DFT results

[DFT-HSE06] trigonal lithium hexafluorozirconate: heat of formation = -3.58 eV/atom
[TASK] tetragonal CdBeZnHgTe4 (I-4, no. 82): reciprocal of the direction-averaged inverse hole effective mass = 0.254 m_0
[DFT-PBEsol] (0001)-oriented rhombohedral Ni2Sn3 surface (R-3c, no. 167), film thickness 10.9 Å: DOS near EF (about ±0.2 eV) = 0.634 states/eV per atom
[DFT-PBEsol] monoclinic Y7CoIrTe2 (Cm, no. 8): DOS near EF (about ±0.4 eV) = 0.861 states/eV per atom, energy of mixing ΔE_mix (reference states: Y7Co2Te2 and Y7Ir2Te2, both in space group Imm2) = 2.134 meV per atom